Computed values

[HSE06] wurtzite AlN (space group P63mc), Zr on Al's site next to a vacancy of N, charge +1, spin 1/2, about Cs symmetry, nucleus: Al with 3 N at 1.86 to 1.90 Å, 2.91 Å from the atom with the most spin: quadrupole coupling eQVzz/h of ²⁷Al = 11.8 MHz, field-gradient asymmetry η = 0.23, net spin on the atom (in its Voronoi cell) = 0.144 electrons, net s spin on the atom (in its PAW sphere) = 0.012 electrons, net p spin on the atom (in its PAW sphere) = 0.033 electrons, net d spin on the atom (in its PAW sphere) = 0.006 electrons
[RPBE//rev-vdW-DF2] Al(CH3)F2* dissociation to AlF2* + CH3* on Ni2Al3(10-11)-Al: activation barrier from the adsorbed reactant = 0.95 eV, energy of the transition state relative to the gas-phase reactant = -0.81 eV
[r2SCAN] zincblende GaAs, boron replacing gallium paired with a vacant arsenic site, charge +3, C3v symmetry, local vibrational mode: the highest of 2, 2-fold degenerate: harmonic wavenumber = 614 cm-1, harmonic wavenumber (64-site cell, one k-point) = 611 cm-1, harmonic wavenumber (¹⁰B in place of ¹¹B at the defect's B) = 642 cm-1
[r2SCAN on HSE06 geometries] diamond-cubic Ge (space group Fd-3m, no. 227), manganese at a substitutional site, at the measured lattice, charge -1, spin 2, about Cs symmetry, nucleus: Ge with 4 Ge at 2.43 to 2.45 Å, 4.04 Å from the atom with the most spin: net spin on the atom (in its Voronoi cell) = 0.009 electrons
[r2SCAN+rVV10 on r2SCAN geometries] one additional Mo atom in normal-density a-SiO2 (bond-switching model), q = +3 e, Fermi level in mid-gap, arithmetic mean over the global-minimum sites of the cells (remark: not checked against measurements; the glass is a bond-switching model): solution energy (against bulk Mo) = 8.15 eV, solution energy (against a free Mo atom) = 2.16 eV
[HSE06] alpha-quartz GeO2 (space group P3121), Al on Ge's site next to Y on Ge's site, in its lowest form at each charge (remark: the pair may not be bound; not checked against measurements): relaxation volume (charge -2, Fermi level at the valence band top) = 24.6 Å³, relaxation volume (charge -2, Fermi level at the conduction band bottom) = 6.7 Å³, slope of the formation energy with tensile biaxial strain in the (001) plane (charge -2, Fermi level at the valence band top) = -107 meV/%, slope of the formation energy with tensile strain under uniaxial stress along [100] (charge -2, Fermi level at the valence band top, minimum over orientations) = -60 meV/%, slope of the formation energy with tensile strain under uniaxial stress along [100] (charge -2, Fermi level at the valence band top, maximum over orientations) = -3 meV/%
[harmonic transition-state theory on optB88-vdW//rev-vdW-DF2] reaction Sc(MeCp)3* → Sc(cyclo[C(CH2)CHCHCHCH])(MeCp)2* + H* on Al/Sc-terminated Al3Sc(111) precovered with 15.3 Al per nm², surface cell area 2.03 nm² (remark: the same calculation in rev-vdW-DF2 missed its lab check on clean surfaces' barriers; the surface itself rearranges; may be too fast, as any rise to the separated fragments isn't counted): log10 of the forward rate constant in s⁻¹ (200 °C) = 2.8, log10 of the forward rate constant in s⁻¹ (300 °C) = 4.5, log10 of the forward rate constant in s⁻¹ (400 °C) = 5.7, log10 of the reaction probability per collision from the gas (300 °C) = -0.3
[r2SCAN] boron at the Σ13 (431)[-111] symmetric tilt boundary of body-centered cubic W, area per solute atom of 1.02 nm² (remark: only its sign was checked against measurements): Rice-Wang change in the work of separation per solute atom (negative if embrittling) (solute left where the cleavage finds it) = 0.65 eV, change in the work of separation per area (solute left where the cleavage finds it) = 0.10 J/m²
[r2SCAN+rVV10//rev-vdW-DF2] cleavage of CH2OH* into HCHO* and H* on Al/Cu-terminated η2-CuAl(001) (setting with b shortest and a longest) (remark: not checked against measurements): reaction energy (each species adsorbed separately) = -0.23 eV
[HSE06 on r2SCAN geometries] cubic Si (space group Fd-3m, no. 227), Be on Si's site at the 30° Shockley partial, Burgers vector 1/6⟨112⟩, line along ⟨110⟩, glide plane (111), core structure: glide set, with its core atoms paired along the line, one defect per 15.4 Å of line (remark: the same calculation in r2SCAN missed its lab check): binding energy to the dislocation (positive if they attract, Fermi level at mid-gap, charge -1 at the core and -2 in the bulk) = 0.43 eV, binding energy to the dislocation (positive if they attract, charge 0) = 0.90 eV, binding energy to the dislocation (positive if they attract, charge -1) = 0.60 eV, binding energy to the dislocation (positive if they attract, charge -2) = 0.21 eV
[r2SCAN+rVV10] adsorbate-free GaSb(110), neutral S atom on Sb's site, 1.58 nm² surface cell (remark: this method missed its lab check; may include the trapping of the dopant's carrier): segregation energy from the sixth atomic layer to the top atomic layer (negative if favourable) = -0.89 eV, segregation energy from the sixth atomic layer to the second atomic layer (negative if favourable) = -0.40 eV, segregation energy from the sixth atomic layer to the third atomic layer (negative if favourable) = -0.05 eV, segregation energy from the sixth atomic layer to the fourth atomic layer (negative if favourable) = -0.16 eV
[rev-vdW-DF2] dissociation of adsorbed BH2OC(CH3)(CHC(CH3)(O)) into acac* and BH2* on Ru(10-15), acac: acetylacetonate (remark: this method missed its lab check; a lower, chelated state may have been missed): activation barrier from the adsorbed reactant = 0.72 eV
[transition-state theory on r2SCAN+rVV10 with RPBE's prefactor] Ag adatom at a close-packed Ni(100) step (remark: this method missed its lab check on barriers; the prefactor is assumed, and may be tenfold off): rate per path of descending the step by exchange (25 °C) = 1.1e-07 s⁻¹, rate per path of descending the step by exchange (100 °C) = 0.00082 s⁻¹, rate per path of descending the step by exchange (250 °C) = 21 s⁻¹, rate per path of descending the step by exchange (400 °C) = 5800 s⁻¹
[HSE06 on r2SCAN geometries] amorphous GaZnO_x (Ga/Zn = 1/1), O atom (bonded to 2 Ga and 1 Zn; 3.77 Å from the defect) at an O vacancy (charge 0; the missing O was bonded to 1 Ga and 2 Zn; nearest metals Ga at 1.5 Å, Zn at 1.8 Å, Zn at 2.1 Å, Ga at 2.8 Å and Ga at 3.3 Å) (remark: such values missed their lab check; a learned potential made the glass): quadrupole coupling C_Q of ¹⁷O = 4.75 MHz
[r2SCAN] Ga2O3 in the amorphous phase, O atom (bonded to 3 Ga; 3.26 Å from the defect) at interstitial H (charge -1; as a hydroxyl; nearest metals Ga at 2.4 Å, Ga at 2.5 Å, Ga at 2.8 Å, Ga at 3.0 Å and Ga at 3.0 Å) (remark: such values missed their lab check; a learned potential made the glass; metals trap two of the electrons; includes a lasting rearrangement of the glass): quadrupole coupling C_Q of ¹⁷O = 4.98 MHz, field-gradient asymmetry η = 0.79
[r2SCAN] wurtzite GaN (space group P63mc), Zn on Ga's site next to a vacancy of Ga, net spin 3 μB at charge -1 and 2 μB at charge -2 (remark: the spin is unsure; the pair isn't bound at some charges; such energies were too low in their lab check): vertical emission energy if radiative (electron capture at charge -1) = 0.75 eV, vertical photoionization energy (electron release from charge -2) = 1.49 eV, vertical emission energy if radiative (hole capture at charge -2) = 0.87 eV, vertical photoionization energy (hole release from charge -1) = 1.61 eV
[r2SCAN] cubic intermetallic RuTi (space group Pm-3m, no. 221), palladium replacing ruthenium (remark: not checked against measurements): solution energy (against bulk Pd and bulk Ru) = 0.99 eV
[r2SCAN+rVV10] hydroxylated m-HfO2(-111) with 2.3 terminal and 2.3 bridging OH groups per nm², band of the Hf-O stretch of OH bonded to Hf (mixed with the torsion of OH bonded to Hf; 3 modes per cell) at the reacting site before the step O-H* + HfI4 → O-HfI3* + HI, cell area 1.3 nm² (remark: not checked against measurements; less sure, as it couples to atoms that were held): infrared intensity (per cell, field normal to the surface) = 110 km/mol
[RPBE//rev-vdW-DF2] H2O2* → 2 OH* on Cl-precovered Mo(110) (8.9 Cl/nm²), surface cell area 1.12 nm² (remark: not checked against measurements; an adsorbed state may be short-lived; only a state on top of the layer, and a chemisorbed one may have been missed; the layer rearranges into a higher form than its reference, and a lower one may exist): reaction energy (each species adsorbed separately) = -3.55 eV
[r2SCAN on r2SCAN+rVV10 geometries] hydroxylated (0001) surface of wurtzite ZnO with 5.6 bridging OH groups per nm², intact adsorbed AlCl3, coverage 0.92 × 10¹⁴ cm⁻² (remark: the slab has an unscreened polarization field; partly dissociated, with a bond stretched by over 18%; at best metastable, as a reacted form is lower; a bond of the surface opens): shift of the vacuum level by the adsorbate (relative to the adsorbate-free surface) = 2.41 eV
[RPBE on PBEsol geometries] cubic Nb (space group Im-3m, no. 229), Ga on Nb's site at the 1/2⟨111⟩ 71° mixed dislocation, slip vector 1/2⟨111⟩ on (110), line sense along ⟨111⟩, one defect per 8.5 Å of dislocation length (remark: the same calculation in r2SCAN missed its lab check in other metals): binding energy to the dislocation (positive if they attract) = 0.41 eV
[HSE06-D3(BJ)//r2SCAN+rVV10] surface-fluorinated α-Al2O3(0001), 15.3 F nm⁻², ligand transfer F* + BI3 → I* + BFI2, which hands I to a top Al atom (originally bonded to 3 O and 3 F), 1.37 nm² surface cell (remark: r2SCAN+rVV10 missed its lab check on barriers; a surface atom is also pulled from its site): activation barrier (from the adsorbed state) = 2.87 eV, transition-state energy (relative to the separated reactants) = 2.23 eV, reverse barrier (from the adsorbed products) = 0.78 eV, overall barrier (largest rise from any state to a later one, desorption included) = 2.87 eV
[optB88-vdW//rev-vdW-DF2] elementary step cyclo[CH2CH2CH2CHCH]* → cyclo[CH2CH2CHCHCH]* + H* on the Rh(100) surface (remark: not checked against measurements): reaction energy (each species adsorbed separately) = -0.36 eV
[r2SCAN] hydrogen interstitial (H_i) in amorphous In-Ta oxide with In:Ta = 5:1, two H–In bonds (1.70 Å, 2.26 Å), first O neighbour of H at 2.50 Å, defect in the -1 charge state (remark: a learned potential made the glass; this method's wavenumbers just missed their lab check): highest harmonic wavenumber of H = 1830 cm-1, Bader charge of H = -0.35 e